With r2SCAN meta-GGA, we obtain for Ce$_{6}$PSe$_{3}$S$_{2}$ (space group C2/m, No. 12) a volume of 26 Å³/atom.
With r²SCAN+rVV10, we obtain for (NO2)BF4 (space group P21/c) a distance to the convex hull of 0.0 meV/atom, a cohesive energy per atom of 4.43 eV per atom and a ρ of 2.34 g/cm³.
Calculations on the Mössbauer signal from 121Sb nuclei in ZnCaBaSb$_{2}$ (space group Cmc2$_{1}$, No. 36) with r²SCAN+rVV10 yield an average isomer shift relative to InSb of 1.12 mm/s.
Calculations on Al$_{3}$Cu$_{2}$Mn (space group P4/mmm, No. 123) with r2SCAN meta-GGA yield a Mn 3d contribution to N(E$_{F}$) in states per eV per Mn atom of 0.50, a Cu 3d contribution to N(E$_{F}$) in states per eV per Cu atom of 0.052 and an Al 3p contribution to N(E$_{F}$) in states per eV per Al atom of 0.18.
Calculations on ScFeAl (space group Imma) with r2SCAN meta-GGA yield a DOS at E$_{F}$ of 0.69 per eV per atom.
With r²SCAN+U, we obtain for CoCaF$_{6}$ (space group R$\bar{3}$, No. 148) a Co magnetic moment of 0.89 Bohr magnetons.
With r2SCAN meta-GGA, we obtain for Cs2Tl2CdF6 (space group C2/m) a volume of 25 Å³/atom.
With r²SCAN+rVV10, we obtain for SbCl$_{3}$ (space group Pnma, No. 62) a m*$_{DOS}$ (electrons) of 1.4 m_e, a 300 K effective density of conduction-band states N$_{C}$ of 4.3e+19 cm⁻³, an energy distance from the lowest conduction band to the next of 0.00 eV, an effective mass of holes of 2.5 m_e, a m$_{dh}$* of 3.7 m_e and a valence-band effective DOS at 300 K of 1.8e+20 cm⁻³.
With r2SCAN meta-GGA, we obtain for HfPt$_{2}$Si (space group Cmcm, No. 63) an unscreened plasma frequency of 3.67 eV, a Fermi velocity v$_{F}$ (rms) of 4.86 ×10⁵ m/s, a product of electrical resistivity ρ and carrier mean free path λ of 18.7 ×10⁻¹⁶ Ω m², a minimum unscreened plasma frequency of 2.53 eV, a plasma frequency along the direction where it is highest of 4.46 eV and a resistivity–mean free path product along the best axis of 12.6 ×10⁻¹⁶ Ω m².
With r²SCAN+U+rVV10, we obtain for Ni2(SeO3)(SeO4) (space group Cm) a Bader volume averaged over Ni sites of 9.2 Å³, a Bader volume averaged over Se sites of 13.4 Å³ and a Bader volume averaged over O sites of 16.3 Å³.
With r²SCAN+U, we obtain for CrAlInF$_{6}$ (space group C2, No. 5) an elastic constant C$_{46}$ of -3.1 GPa.
Calculations on Co$_{2}$Sc$_{3}$ (space group P$\bar{3}$m1, No. 164) with r2SCAN meta-GGA yield an unscreened plasma frequency of 2.54 eV, a Fermi velocity v$_{F}$ (rms) of 2.56 ×10⁵ m/s, a product of electrical resistivity ρ and carrier mean free path λ of 21.6 ×10⁻¹⁶ Ω m², a minimum unscreened plasma frequency of 2.46 eV, a plasma frequency along the direction where it is highest of 2.71 eV and a resistivity–mean free path product along the best axis of 19.1 ×10⁻¹⁶ Ω m².
With r²SCAN+U, we obtain for SmUO4 (space group R-3m) a formation energy of -3.8 eV per atom.
With HSE06 hybrid DFT, we obtain for UInTl$_{2}$I$_{6}$ (space group R3, No. 146) a theoretical minimum direct band gap of 2.80 eV.
Calculations on W$_{4}$Gd$_{2}$O$_{15}$ (space group P$\bar{1}$, No. 2) with r2SCAN meta-GGA yield a theoretical band gap of 4.0 eV.
With r2SCAN meta-GGA, we obtain for Co$_{9}$La$_{2}$Ca (space group R$\bar{3}$m, No. 166) a formation energy of 0.1 eV per atom.